trigonal Ga2NSb in P3m1, trigonal, under an applied pressure of 15 GPa | DFT (r2SCAN) (remark: without LO-TO splitting) | highest-frequency Γ mode without LO–TO splitting: 638 1/cm
trigonal AgScPt2Ga2 in P-3m1, trigonal | PET-MAD-S 1.6 (machine-learned potential) (remark: without LO-TO splitting) | highest-frequency Γ mode without LO–TO splitting: 236 1/cm
hexagonal Hg3PdGa2Al3 in P-62m, hexagonal | DFT (PBEsol) (remark: without LO-TO splitting) | highest-frequency Γ mode without LO–TO splitting: 249 1/cm
TiPo in P63/mmc | DFT (r2SCAN) (remark: without LO-TO splitting) | highest-frequency Γ mode without LO–TO splitting: 212 1/cm
tetragonal Zr2MoAg in P4/mmm, tetragonal | MACE-MPA-0 (machine-learned potential) (remark: without LO-TO splitting) | highest-frequency Γ mode without LO–TO splitting: 175 1/cm
Ca3SO6 in R-3 | DFT (PBEsol) (remark: without LO-TO splitting) | highest-frequency Γ mode without LO–TO splitting: 782 1/cm
hexagonal VFeCo6 in P-6m2, hexagonal | DFT (r2SCAN) (remark: doubtful: the run may have ended in a false, metastable or unconverged electronic or spin state; without LO-TO splitting) | highest-frequency Γ mode without LO–TO splitting: 288 1/cm
tetragonal Rh8Co in I4/mmm, tetragonal | PET-OMat-S (machine-learned potential) (remark: without LO-TO splitting) | highest-frequency Γ mode without LO–TO splitting: 222 1/cm
orthorhombic Zr3Ir2PdZnIn2 in Amm2, orthorhombic | MACE-MPA-0 (machine-learned potential) (remark: without LO-TO splitting) | highest-frequency Γ mode without LO–TO splitting: 214 1/cm
triclinic Ag2C3S3 in P-1, triclinic | PET-OMAD-S (machine-learned potential) (remark: without LO-TO splitting) | highest-frequency Γ mode without LO–TO splitting: 1445 1/cm
orthorhombic Zr2FeAu in Pmc2_1, orthorhombic | PET-OMat-S (machine-learned potential) (remark: without LO-TO splitting) | highest-frequency Γ mode without LO–TO splitting: 212 1/cm
Hf2CSb in P63/mmc | DFT (PBEsol) (remark: without LO-TO splitting) | highest-frequency Γ mode without LO–TO splitting: 581 1/cm